DFT results

Formula	Space group	System	Method	Density of states within about 0.2 eV of the Fermi level [states/eV per atom]
WPtCu	P4/nmm	(100) surface, 6.9 Å film	GGA-PBEsol	0.664